Q: What does DFT-r2SCAN give for a neutral Fe-on-Cu antisite (next to 2 Co, 6 Cu and 4 Fe) in Fe2Co3Cu3 [P4mm] (32-atom cell, from the pure elements) (remark: doubtful: it includes the strain energy of another functional's geometry)?
A: The formation energy E_f is -0.14 eV.

Task: estimate the PBE+D3(BJ) result for a free-standing 2D crystal of monoclinic HfSSe [P21/m, no. 11] (1 layer thick).
Answer: E_f -1.42 eV/atom

Task: estimate the DFT-PBEsol result for a (10-10) surface slab of SnCu (≈7 Å thick, Sn → Al substitution at the outermost Sn sites).
Answer: mean nearest-neighbor separation 2.476 Å, thickness t measured between outermost atomic centres 4.459 Å and minimum distance d_min from a substitution site to any atom in the rest of the slab 2.443 Å

Task: estimate the DFT-PBE result for monoclinic RuNi7Si4 [C2/m, no. 12].
Answer: density of states N(E) averaged over approximately E_F ± 0.4 eV 0.463 states/eV per atom

Q: What does DFT-r2SCAN give for an oxygen-for-carbon substitution (site 1 of 2) in trigonal Ta6C2N [P312, no. 149] (1 in every 6 substituted)?
A: The unit cell dimension a is 5.341 Å, the lattice parameter c is 4.941 Å, the average distance from the dopant site to its 6 nearest neighbors is 2.196 Å and the relative change in volume per atom is -0.302 %.

Task: estimate the DFT-PBEsol result for a sheet of Sc6Se3Te4S2 (remark: doubtful: the cell and its end members may not have kept one structure).
Answer: mixing energy relative to isostructural Sc2SeTe2 and Sc2SeS2 sheets 28.64 meV per atom

Q: What does DFT (LDA) give for triclinic Mo3Se2S4 [P1, no. 1] (remark: doubtful: it includes the strain energy of another functional's geometry)?
A: The E_f is -1.03 eV/atom.

Q: What does DFT-PBE give for the (001) face of high-temperature clinoenstatite (MgSiO3) (7.4 Å slab)?
A: The ionisation energy is 5.85 eV.

Q: What does rSCAN give for Sb substituting for Ge in GeSi7 [R3] (1 in 4) (remark: doubtful: it includes the strain energy of another functional's geometry)?
A: The substitutional energy is 0.61 eV.

Task: estimate the rev-vdW-DF2 result for orthorhombic Ti4C2Te3Se [Amm2, no. 38].
Answer: volume 21.8 Å³/atom

Task: estimate the DFT-PBE result for monoclinic Na4SiGeS6 [Cm, no. 8].
Answer: volume 25.2 Å³/atom

Q: What does DFT-PBEsol give for O substituting for N (next to 2 Al and 2 Ga) in GaAl2N3 [P2] (1 in 12) (remark: doubtful: it relaxed to a cell whose proportions differ from the given one's by over 8%)?
A: The substitutional energy is -0.61 eV.

Task: estimate the DFT (LDA) result for monoclinic TaWSi4 [C2/m, no. 12].
Answer: density of states N(E) averaged over approximately E_F ± 0.4 eV 0.250 states/eV per atom

Q: What does vdW-DF give for a neutral phosphorus interstitial in trigonal GaAlNP [P3m1, no. 156] (biaxially strained by +0.8% in the (0001) plane, cell of 32 atoms) (remark: doubtful: the moment doesn't fit the electron count, so bands are partly filled on this k-mesh)?
A: The calculated energy gap between occupied and unoccupied states is 0.000 eV.

Q: What does DFT-PBE give for a B2 RuAl(110) slab [Pm-3m, no. 221] (6.4 Å slab)?
A: The density of states N(E) averaged over approximately E_F ± 0.2 eV is 0.982 states/eV per atom.

Task: estimate the DFT-r2SCAN result for a neutral oxygen vacancy (next to 3 W) in hexagonal NbWO4 [P-6m2, no. 187] (24-atom simulation cell, with respect to the elemental phases) (remark: doubtful: it includes the strain energy of another functional's geometry).
Answer: formation energy E_f 4.86 eV